Computed values

With PBEsol on HSE06 geometries, we obtain for a Si dangling bond (backed by two Si and one O) (charge 0; spin moment 1 μB; 0.5 Å into the Si from the Si/SiO2 interface at the channel's lower face; nearest its centre are Si at 0.0 Å, O at 1.6 Å and Si at 2.3 Å) in a stack of Si(001)/SiO2/Hf0.5Zr0.5O2 stack (remark: atoms' shifts narrowly missed their lab check; one small model of the interface) an initial-state Si 2p binding energy shift due to the defect, for a single atom 3.8 Å from the defect centre of 0.01 eV, a mean defect-induced chemical shift of the silicon 2p binding energy (initial state, 2 atoms at 3.9 Å from the defect centre) of 0.00 eV, an initial-state Si 2p binding energy shift due to the defect, for a single atom 4.1 Å from the defect centre of 0.00 eV, an initial-state O 1s binding energy shift due to the defect, for a single atom 4.1 Å from the defect centre of 0.02 eV, a mean defect-induced chemical shift of the oxygen 1s binding energy (initial state, 2 atoms at 4.2 Å from the defect centre) of -0.01 eV and an initial-state Si 2p binding energy shift due to the defect, for a single atom 4.2 Å from the defect centre of 0.01 eV. With PBEsol on HSE06 geometries, we obtain for an O vacancy with added F (charge -1; 0.6 Å into the amorphous SiO2 from the Si0.75Ge0.25/SiO2 interface at the channel's upper face; nearest its centre are F at 1.0 Å, Si at 1.0 Å and Si at 2.0 Å) in a stack of HfO2/SiO2 on Si0.75Ge0.25(001) strained to Si (remark: atoms' shifts narrowly missed their lab check; one small model of the interface; the alloy is an ordered stand-in) an initial-state Si 2p binding energy shift due to the defect, for a single atom 3.5 Å from the defect centre of -0.52 eV, a defect-induced Si 2p core-level binding energy shift (initial-state approximation, single atom at 3.6 Å from the defect centre, 3rd highest in value of 3 groups there) of -0.45 eV, a defect-induced initial-state Si 2p binding-energy shift for one atom 3.6 Å from the defect center (2nd highest value among 3 site types at that distance) of -0.36 eV, a defect-induced initial-state Si 2p binding-energy shift for one atom 3.6 Å from the defect center (highest value among 3 site types at that distance) of -0.18 eV, an initial-state O 1s binding energy shift due to the defect, for a single atom 3.7 Å from the defect centre of -0.16 eV and an initial-state Si 2p binding energy shift due to the defect, for a single atom 3.9 Å from the defect centre of -0.25 eV. With PBEsol on HSE06 geometries, we obtain for an O vacancy with added 2 H (charge 0; 0.3 Å into the amorphous SiO2 from the interface; nearest its centre are H at 1.4 Å, O at 1.5 Å and O at 1.8 Å) in a stack of orthorhombic Hf0.5Zr0.5O2(100) on amorphous SiO2 (remark: atoms' shifts narrowly missed their lab check; one small model of the interface; the alloy is an ordered stand-in; atoms move off their sites) an initial-state Si 2p binding energy shift due to the defect, for a single atom 2.9 Å from the defect centre of 0.06 eV, an initial-state Zr 3d binding energy shift due to the defect, for a single atom 3.0 Å from the defect centre of -0.04 eV, a defect-induced O 1s XPS binding energy shift in the initial-state approximation for the one atom of the lower-valued of 2 types located 3.3 Å from the center of the defect of 0.04 eV, a defect-induced O 1s XPS binding energy shift in the initial-state approximation for the one atom of the higher-valued of 2 types located 3.3 Å from the center of the defect of 2.12 eV, a mean defect-induced chemical shift of the oxygen 1s binding energy (initial state, 2 atoms at 3.4 Å from the defect centre) of 0.13 eV and an initial-state O 1s binding energy shift due to the defect, for a single atom 3.8 Å from the defect centre of 0.00 eV. With PBEsol on HSE06 geometries, we obtain for an O vacancy (charge 0; 4.7 Å into the amorphous Si4O5N2 from the interface; nearest its centre are Si at 1.4 Å, Si at 1.4 Å and O at 2.4 Å) in a stack of Si(001)–Si4O5N2 interface (remark: atoms' shifts narrowly missed their lab check; one small model of the interface) a defect-induced Si 2p XPS binding energy shift in the initial-state approximation for the one atom of the lower-valued of 2 types located 1.4 Å from the center of the defect of -0.03 eV, a defect-induced Si 2p XPS binding energy shift in the initial-state approximation for the one atom of the higher-valued of 2 types located 1.4 Å from the center of the defect of 0.05 eV, an initial-state O 1s binding energy shift due to the defect, for a single atom 2.4 Å from the defect centre of 0.08 eV, an initial-state O 1s binding energy shift due to the defect, for a single atom 2.5 Å from the defect centre of 0.09 eV, an initial-state N 1s binding energy shift due to the defect, for a single atom 2.5 Å from the defect centre of 0.19 eV and an initial-state N 1s binding energy shift due to the defect, for a single atom 2.6 Å from the defect centre of 0.08 eV. Calculations on interstitial H (charge +1; 4.8 Å into the 4H-SiC from the interface; nearest its centre are H at 0.0 Å, C at 1.1 Å and Si at 1.8 Å) in a stack of nitrided SiO2 on 4H-SiC(11-20) with PBEsol on HSE06 geometries (remark: atoms' shifts narrowly missed their lab check; one small model of the interface) yield an initial-state Si 2p binding energy shift due to the defect, for a single atom 2.5 Å from the defect centre of 0.48 eV, an initial-state Si 2p binding energy shift due to the defect, for a single atom 2.7 Å from the defect centre of 0.41 eV, an initial-state Si 2p binding energy shift due to the defect, for a single atom 2.8 Å from the defect centre of 0.41 eV, an initial-state C 1s binding energy shift due to the defect, for a single atom 2.8 Å from the defect centre of 0.45 eV, an initial-state C 1s binding energy shift due to the defect, for a single atom 2.9 Å from the defect centre of 0.45 eV and an initial-state Si 2p binding energy shift due to the defect, for a single atom 3.0 Å from the defect centre of 1.03 eV.